## perovskite LaAlO3, (111) film at +2% biaxial strain, space group R-3c, pseudocubic axes a ≤ b ≤ c
r2SCAN+rVV10 results
remark: this method missed its lab check; r2SCAN+rVV10 missed a lab check of how strain shifts anatase's soft mode
fractional soft-mode contribution to ε_ion along a: 0.52
fractional soft-mode contribution to ε_ion along b: 0.52